According to HSE06, TiIr2RhAl4 [R-3m] (remark: not the ground state; doubtful: it includes the strain energy of another functional's geometry) has a formation energy of -1.0 eV atom⁻¹.
According to SG4, Li2CuSn2 [I4_1/amd] (remark: doubtful: it includes the strain energy of another functional's geometry) has a formation energy of -0.3 eV atom⁻¹.
According to PBEsol, Sr3PbCu2O4F4 [Amm2] has a formation energy of -2.4 eV atom⁻¹.
At the BEEF-vdW level, Co2Pt2Ni3 [C2/m] (remark: doubtful: it includes the strain energy of another functional's geometry) shows a formation energy of 0.0 eV atom⁻¹.
According to PBEsol, Ta3NbRh12 [Im-3m] has a formation energy of -0.6 eV atom⁻¹.
According to LDA, Ga2PSb [I-42d] (remark: doubtful: it includes the strain energy of another functional's geometry) has a formation energy of -0.2 eV atom⁻¹.
According to PBEsol, Na2LiLu3Rh3Sb3 [Imm2] has a formation energy of -0.6 eV atom⁻¹.
According to PBEsol, ScFeCo2Sb2 [Pmn21] has a formation energy of -0.4 eV atom⁻¹.
According to optPBE-vdW, InAu7Ge2 [I4/mmm] (remark: doubtful: it includes the strain energy of another functional's geometry) has a formation energy of 0.1 eV atom⁻¹.
At the HSE06 level, Lu3NiGa2Ge3 [P-62m] (remark: doubtful: it includes the strain energy of another functional's geometry) shows a formation energy of -0.6 eV atom⁻¹.
According to GAM, CoPt3Ni2Cu2Al8 [I4mm] (remark: doubtful: it includes the strain energy of another functional's geometry) has a formation energy of -0.6 eV atom⁻¹.
At the LDA level, CaZnPb [P63mc] (remark: doubtful: it includes the strain energy of another functional's geometry) shows a formation energy of -0.4 eV atom⁻¹.
At the mBEEF level, Ni2AgAl3 [P4/mmm] (remark: doubtful: it includes the strain energy of another functional's geometry) shows a formation energy of -0.6 eV atom⁻¹.
According to r²SCAN+SOC, Mg2HgZnS4 [P3m1] (remark: doubtful: it includes the strain energy of another functional's geometry) has a formation energy of -1.1 eV atom⁻¹.
At the HSE06+D3(BJ) level, a nanosheet of TaSiTe [P4/nmm] (1 layer) (remark: doubtful: it includes the strain energy of another functional's geometry) shows a formation energy of -0.4 eV atom⁻¹.
At the PBEsol level, CoPd2Ge8 [P-1] shows a formation energy of -0.1 eV atom⁻¹.
According to HSE06, ZrTaNb2 [P4/mmm] has a formation energy of 0.1 eV atom⁻¹.
According to r²SCAN, NiCu6Ru2 [Immm] has a formation energy of 0.2 eV atom⁻¹.
According to MACE-MPA-0 (machine-learned potential), Ru5Rh3Co4 [P3m1] has a formation energy of 0.1 eV atom⁻¹.
According to r²SCAN, Y2Co2Ga [C2/c] has a formation energy of -0.3 eV atom⁻¹.
At the SevenNet-0 (machine-learned potential) level, NpOSe [P4/nmm] shows a formation energy of -2.2 eV atom⁻¹.
According to PBEsol, CoNiRu2Cu3 [Imm2] has a formation energy of 0.2 eV atom⁻¹.
At the LDA level, Sn2Si7C [R3m] shows a formation energy of 0.3 eV atom⁻¹.
At the PBEsol level, CaAg2GeSi [I4mm] shows a formation energy of -0.4 eV atom⁻¹.
According to PBEsol, FeAlGe [P4/nmm] has a formation energy of -0.3 eV atom⁻¹.
At the LDA level, AgGa2Al3 [C2/m] (remark: doubtful: it includes the strain energy of another functional's geometry) shows a formation energy of 0.0 eV atom⁻¹.
According to PBEsol, CdSnZnO3 [P21/m] has a formation energy of -1.2 eV atom⁻¹.
According to SevenNet-0+D3(BJ) (machine-learned potential), YSeO3F [P2_1/c] has a formation energy of -2.5 eV atom⁻¹.
At the OFR2 level, YNiP2 [I-4m2] (remark: doubtful: it includes the strain energy of another functional's geometry) shows a formation energy of -1.1 eV atom⁻¹.
According to PET-OMat-S (machine-learned potential), SrRu2Ge2 [I4/mmm] has a formation energy of -0.5 eV atom⁻¹.
According to PBEsol, Pd2CdIn5 [Amm2] has a formation energy of -0.3 eV atom⁻¹.
According to PET-OMat-S (machine-learned potential), TiSn2S2Se4 [C2/m] (remark: doubtful: it includes the strain energy of another functional's geometry) has a formation energy of -0.6 eV atom⁻¹.